Within DFT (r2SCAN), the (100) surface of HgSe (Pmmn) (4.3 Å film) is found to have an electron affinity χ of 4.13 eV.
Within TM, a (10$\bar{1}$1) slab of Ge$_5$Si (P$\bar{6}$2m, hexagonal) (slab thickness 8.8 Å, H-passivated) (remark: doubtful: the run may have ended in a false, metastable or unconverged electronic or spin state) is found to have an electron affinity χ of 4.26 eV.
Within optB88-vdW, a (001) slab of LaCrS$_3$ (Pnma, orthorhombic) (13.0 Å thick) is found to have an electron affinity χ of 4.34 eV.
Within HSEsol, a (100)-oriented surface of orthorhombic Zn3SSeTe (Imm2, orthorhombic) (8.1 Å thick film) is found to have an electron affinity χ of 3.49 eV.
Within r2SCAN+rVV10, a (10$\bar{1}$0) slab of SrNiO$_3$ (strontium nickelate) (P6$_3$mc, hexagonal) (13.9 Å thick) is found to have an electron affinity χ of 2.89 eV.
A (010) slab of laurionite-type SrHOI (4.2 Å thick) was studied in HSE12+SOC, where its electron affinity χ equals 1.54 eV.
Within HISS, a (001) slab of Sc$_2$MoO$_6$ (P4$_2$/mnm, tetragonal) (13.9 Å thick) is found to have an electron affinity χ of 1.92 eV.
Tc on the Mn site in a sheet of Mn$_2$NiO$_8$ (substituted fraction x = 1/6) was studied in DFT (r2SCAN), where its electron affinity χ equals 6.97 eV.
Within hybrid DFT (HSE06), a (010) slab of Li$_3$Tl$_2$Br$_5$ (C2/m, monoclinic) (4.2 Å thick) is found to have an electron affinity χ of 2.22 eV.
A 2D form of InGa$_5$Te$_4$S$_2$ (Cm, monoclinic) (2 ML) was studied in DFT-LDA (remark: doubtful), where its electron affinity χ equals 4.35 eV.
A 2D form of MnS$_6$F$_2$ (C2/m, monoclinic) (2 ML) was studied in DFT-LDA (remark: not the ground state), where its electron affinity χ equals 4.38 eV.
Within DFT (PBEsol), the (010) surface of Cd4HgS3Se2 (R3m) (8.4 Å film) is found to have an electron affinity χ of 4.47 eV.
The (100) surface of matlockite-type BaFI (P4/nmm) (11.5 Å film) was studied in DFT (r2SCAN), where its electron affinity χ equals 1.03 eV.
The (100) surface of Cs2CaI4 (I4/mmm) (9.1 Å film) was studied in DFT (PBEsol), where its electron affinity χ equals 1.76 eV.
A (100) slab of KAg$_2$PSe$_4$ (I$\bar{4}$2m, tetragonal) (6.8 Å thick) was studied in hybrid DFT (HSE06), where its electron affinity χ equals 3.08 eV.
Within r2SCAN+rVV10, a (11$\bar{2}$0) slab of CsCoF$_3$ (P6$_3$/mmc, hexagonal) (9.3 Å thick) is found to have an electron affinity χ of 3.60 eV.
A (110) slab of fluorite neptunium dioxide (9.4 Å thick) was studied in DFT (r2SCAN), where its electron affinity χ equals 2.70 eV.
A (11$\bar{2}$0) slab of CaGeSeO$_6$ (P312, trigonal) (9.8 Å thick) was studied in r2SCAN+D3(BJ), where its electron affinity χ equals 4.78 eV.
The (110) surface of NaPbIrH6 (F-43m) (10.4 Å film) was studied in optB88-vdW, where its electron affinity χ equals 2.87 eV.
A (010) slab of MgZnTe$_2$ (Pna2$_1$, orthorhombic) (17.7 Å thick) was studied in hybrid DFT (HSE06), where its electron affinity χ equals 3.06 eV.
Within MS1, a (100)-oriented film of KNa$_2$VSe$_4$ (~11 Å thick, indexed on the ordered crystal's axes, outermost Se replaced by Te) is found to have an electron affinity χ of 4.59 eV.
Within r2SCAN+D3(BJ)-ATM, a (010) slab of Ag$_2$CdSiSSe$_3$ (Cm, monoclinic) (12.2 Å thick) is found to have an electron affinity χ of 4.43 eV.
Within vdW-DF-C09, a (010) slab of Cd$_4$ZnS$_4$Se (Imm2, orthorhombic) (6.1 Å thick) is found to have an electron affinity χ of 3.88 eV.
Within DFT (PBEsol), a (110) slab of Cd$_2$Mn$_3$O$_8$ (C2/m, monoclinic) (15.1 Å thick) (remark: not the ground state) is found to have an electron affinity χ of 4.93 eV.
A sheet of WMo4S4Se6 (Cm) (1 layer) was studied in DFT (r2SCAN) (remark: doubtful), where its electron affinity χ equals 4.18 eV.
Within DFT (r2SCAN), a (100)-oriented film of Zn$_2$Ge$_3$O$_8$ (thickness ≈ 10 Å, indices referred to the ordered cell) is found to have an electron affinity χ of 3.45 eV.
Within HSE12, a 2D form of RhPoBr (C2/m, monoclinic) (1L nanosheet) is found to have an electron affinity χ of 3.64 eV.
Within HSE03, the (100) surface of SrCaZnP2 (Cmc21) (8.2 Å film) is found to have an electron affinity χ of 2.68 eV.
The (110) surface of ZrSnO4 (C2/c) (9.2 Å film) was studied in DFT-LDA, where its electron affinity χ equals 3.76 eV.
Within DFT (r2SCAN), a (100)-oriented film of Ba$_2$OHI (~12 Å thick, indexed on the ordered crystal's axes, outermost Ba replaced by Sr) is found to have an electron affinity χ of 1.35 eV.
The (010) surface of LiMgInO3 (Imm2) (8.6 Å film) was studied in SCAN, where its electron affinity χ equals 2.83 eV.
The (10-10) surface of NiAs-type BaO (P63/mmc) (13.0 Å film) was studied in mBEEF, where its electron affinity χ equals 0.85 eV. In experiments on BaO (Fm-3m), the electron affinity is 0.6 eV (approximate, oxide cathode, photoemission and absorption thresholds).